1. CsLaSnSe3 (space group P21/m, No. 11): r²SCAN+rVV10 absolute value of the nuclear quadrupole coupling constant of lanthanum 21.3 MHz, highest ν_NQR(La) 4.50 MHz, principal EFG component V_zz at the Sn site -11.8 ×10²¹ V/m², (V_xx − V_yy)/V_zz at the Sn site 0.12
2. BaAgGa2Al (space group I-4m2): DFT (r2SCAN) absolute value of the nuclear quadrupole coupling constant of aluminum 4.11 MHz, highest ν_NQR(Al) 1.23 MHz
3. Li2Sr2ZrS5 (space group C2/m, No. 12): DFT (r2SCAN) absolute value of the nuclear quadrupole coupling constant of strontium 33.3 MHz, highest ν_NQR(Sr) 5.53 MHz, principal EFG component V_zz at the Zr site -10.8 ×10²¹ V/m², (V_xx − V_yy)/V_zz at the Zr site 0.19, absolute value of the nuclear quadrupole coupling constant of zirconium 46.1 MHz, highest ν_NQR(Zr) 13.7 MHz
4. SrPd4Ga2 (space group P42/mnm, No. 136): DFT (r2SCAN) absolute value of the nuclear quadrupole coupling constant of palladium 78.5 MHz, highest ν_NQR(Pd) 22.9 MHz, principal EFG component V_zz at the Ga site 7.67 ×10²¹ V/m², (V_xx − V_yy)/V_zz at the Ga site 0.10, absolute value of the nuclear quadrupole coupling constant of gallium 31.7 MHz, highest ν_NQR(Ga) 15.9 MHz
5. BiCuNiO4 (space group Imma): r²SCAN+U absolute value of the nuclear quadrupole coupling constant of copper 6.26 MHz, highest ν_NQR(Cu) 3.41 MHz, principal EFG component V_zz at the Ni site 2.42 ×10²¹ V/m², (V_xx − V_yy)/V_zz at the Ni site 0.13, absolute value of the nuclear quadrupole coupling constant of nickel 9.46 MHz, highest ν_NQR(Ni) 4.74 MHz
6. Zr3TiNb3N8 (space group R-3m): DFT (r2SCAN) absolute value of the nuclear quadrupole coupling constant of titanium 3.99 MHz, highest ν_NQR(Ti) 0.855 MHz, principal EFG component V_zz at the Nb site -1.07 ×10²¹ V/m², (V_xx − V_yy)/V_zz at the Nb site 0.91, absolute value of the nuclear quadrupole coupling constant of niobium 8.30 MHz, highest ν_NQR(Nb) 1.29 MHz
7. Nb2VPd (space group P4/mmm, No. 123): DFT (r2SCAN) absolute value of the nuclear quadrupole coupling constant of vanadium 4.80 MHz, highest ν_NQR(V) 1.03 MHz, principal EFG component V_zz at the Pd site -8.75 ×10²¹ V/m², (V_xx − V_yy)/V_zz at the Pd site 0.00, absolute value of the nuclear quadrupole coupling constant of palladium 140 MHz, highest ν_NQR(Pd) 41.9 MHz
8. Ba2CrF6 (space group Cmce, No. 64): r²SCAN+U absolute value of the nuclear quadrupole coupling constant of chromium 8.50 MHz, highest ν_NQR(Cr) 4.35 MHz
9. Ti3MnRh2Al3 (space group P-62m, No. 189): DFT (r2SCAN) absolute value of the nuclear quadrupole coupling constant of aluminum 3.84 MHz, highest ν_NQR(Al) 1.14 MHz
10. K3Mn2Br5Cl2 (space group I4/mmm, No. 139): r²SCAN+U+rVV10 absolute value of the nuclear quadrupole coupling constant of chlorine 12.1 MHz, highest ν_NQR(Cl) 6.04 MHz
11. LaMgIn2 (space group P4/mmm, No. 123): DFT (r2SCAN) absolute value of the nuclear quadrupole coupling constant of magnesium 2.58 MHz, highest ν_NQR(Mg) 0.774 MHz, principal EFG component V_zz at the In site 12.1 ×10²¹ V/m², (V_xx − V_yy)/V_zz at the In site 0.81, absolute value of the nuclear quadrupole coupling constant of indium 227 MHz, highest ν_NQR(In) 35.7 MHz
12. MoPd2Au2 (space group P-3m1, No. 164): DFT (r2SCAN) absolute value of the nuclear quadrupole coupling constant of palladium 77.2 MHz, highest ν_NQR(Pd) 23.2 MHz